Calculations on C5H3BrO2 in Pna21 with r²SCAN+rVV10 yield an average QTAIM atomic volume of C of 9.4 Å^3, an average QTAIM atomic volume of H of 5.9 Å^3, an average QTAIM atomic volume of O of 15.7 Å^3 and an average QTAIM atomic volume of Br of 33.5 Å^3.
Calculations on BaSrCd2F8 in I-4 with r²SCAN yield an average QTAIM atomic volume of Ba of 22.9 Å^3, an average QTAIM atomic volume of Sr of 16.4 Å^3, an average QTAIM atomic volume of Cd of 14.9 Å^3 and an average QTAIM atomic volume of F of 14.9 Å^3.
With r²SCAN+rVV10, we obtain for Rb3TlPu3Se8 in R-3m an average QTAIM atomic volume of Rb of 29.3 Å^3, an average QTAIM atomic volume of Tl of 22.8 Å^3, an average QTAIM atomic volume of Pu of 21.0 Å^3 and an average QTAIM atomic volume of Se of 37.9 Å^3.
With r²SCAN, we obtain for GdAl3(BO3)4 in C2 an average QTAIM atomic volume of Gd of 14.1 Å^3, an average QTAIM atomic volume of Al of 3.2 Å^3, an average QTAIM atomic volume of B of 1.4 Å^3 and an average QTAIM atomic volume of O of 12.7 Å^3.
Calculations on Cu2AuZn3 in Cmmm with r²SCAN yield an average QTAIM atomic volume of Cu of 12.7 Å^3, an average QTAIM atomic volume of Au of 19.7 Å^3 and an average QTAIM atomic volume of Zn of 12.1 Å^3.
With r²SCAN+rVV10, we obtain for YBiS3 in P21/m an average QTAIM atomic volume of Y of 14.7 Å^3, an average QTAIM atomic volume of Bi of 22.6 Å^3 and an average QTAIM atomic volume of S of 30.5 Å^3.
Calculations on HfSe2IBr in P-1 with r²SCAN+rVV10 yield an average QTAIM atomic volume of Hf of 13.1 Å^3, an average QTAIM atomic volume of Se of 29.6 Å^3, an average QTAIM atomic volume of I of 42.6 Å^3 and an average QTAIM atomic volume of Br of 32.6 Å^3.
Calculations on KCaBO3 in C2/m with r²SCAN yield an average QTAIM atomic volume of K of 18.0 Å^3, an average QTAIM atomic volume of Ca of 14.0 Å^3, an average QTAIM atomic volume of B of 1.8 Å^3 and an average QTAIM atomic volume of O of 17.7 Å^3.
Calculations on cubic Cs3Sb in Fm-3m with r²SCAN+rVV10 yield an average QTAIM atomic volume of Cs of 40.1 Å^3 and an average QTAIM atomic volume of Sb of 67.2 Å^3.
With r²SCAN, we obtain for MnSn2S4 in Cmmm an average QTAIM atomic volume of Mn of 11.2 Å^3, an average QTAIM atomic volume of Sn of 18.1 Å^3 and an average QTAIM atomic volume of S of 27.4 Å^3.
Calculations on Mo2Mn6P3 in Pmmn with r²SCAN yield an average QTAIM atomic volume of Mo of 14.6 Å^3, an average QTAIM atomic volume of Mn of 10.9 Å^3 and an average QTAIM atomic volume of P of 15.2 Å^3.
Calculations on HfZr5N4 in C2/m with r²SCAN yield an average QTAIM atomic volume of Hf of 11.0 Å^3, an average QTAIM atomic volume of Zr of 16.8 Å^3 and an average QTAIM atomic volume of N of 12.4 Å^3.
Calculations on Pr3Co3Ga in Cmcm with r²SCAN yield an average QTAIM atomic volume of Pr of 23.2 Å^3, an average QTAIM atomic volume of Co of 19.4 Å^3 and an average QTAIM atomic volume of Ga of 21.5 Å^3.
Calculations on TiRhIrPt in Pmmm with r²SCAN yield an average QTAIM atomic volume of Ti of 8.6 Å^3, an average QTAIM atomic volume of Rh of 14.7 Å^3, an average QTAIM atomic volume of Ir of 17.0 Å^3 and an average QTAIM atomic volume of Pt of 17.1 Å^3.
With r²SCAN+rVV10, we obtain for AgCuCdSnSe4 in I-4 an average QTAIM atomic volume of Ag of 23.4 Å^3, an average QTAIM atomic volume of Cu of 15.6 Å^3, an average QTAIM atomic volume of Cd of 21.8 Å^3, an average QTAIM atomic volume of Sn of 22.1 Å^3 and an average QTAIM atomic volume of Se of 30.9 Å^3.
With r²SCAN, we obtain for BaCaAlF7 in P2/c an average QTAIM atomic volume of Ba of 23.4 Å^3, an average QTAIM atomic volume of Ca of 11.3 Å^3, an average QTAIM atomic volume of Al of 3.0 Å^3 and an average QTAIM atomic volume of F of 13.9 Å^3.
Calculations on YMgZn4 in P6/mmm with r²SCAN yield an average QTAIM atomic volume of Y of 16.9 Å^3, an average QTAIM atomic volume of Mg of 6.2 Å^3 and an average QTAIM atomic volume of Zn of 21.5 Å^3.
Calculations on CeFeCl6 in C2/m with r²SCAN+U+rVV10 yield an average QTAIM atomic volume of Ce of 17.7 Å^3, an average QTAIM atomic volume of Fe of 10.7 Å^3 and an average QTAIM atomic volume of Cl of 29.7 Å^3.
Calculations on La2Zn4Ga3Sn in P-4m2 with r²SCAN yield an average QTAIM atomic volume of La of 23.4 Å^3, an average QTAIM atomic volume of Zn of 17.5 Å^3, an average QTAIM atomic volume of Ga of 20.5 Å^3 and an average QTAIM atomic volume of Sn of 25.4 Å^3.
With r²SCAN, we obtain for Ba2PdPt2 in C2/c an average QTAIM atomic volume of Ba of 25.2 Å^3, an average QTAIM atomic volume of Pd of 24.4 Å^3 and an average QTAIM atomic volume of Pt of 25.8 Å^3.
Calculations on RhPt4 in R-3m with r²SCAN yield an average QTAIM atomic volume of Rh of 13.7 Å^3 and an average QTAIM atomic volume of Pt of 15.4 Å^3.
With r²SCAN, we obtain for Y2Ru3Si5 in P4/mnc an average QTAIM atomic volume of Y of 14.6 Å^3, an average QTAIM atomic volume of Ru of 18.4 Å^3 and an average QTAIM atomic volume of Si of 15.3 Å^3.
With r²SCAN+rVV10, we obtain for C13H11N3O in P-1 an average QTAIM atomic volume of C of 9.5 Å^3, an average QTAIM atomic volume of H of 6.0 Å^3, an average QTAIM atomic volume of O of 17.6 Å^3 and an average QTAIM atomic volume of N of 17.3 Å^3.
Calculations on Mg2NiRuGe2 in Ibam with r²SCAN yield an average QTAIM atomic volume of Mg of 6.4 Å^3, an average QTAIM atomic volume of Ni of 14.7 Å^3, an average QTAIM atomic volume of Ru of 19.9 Å^3 and an average QTAIM atomic volume of Ge of 25.6 Å^3.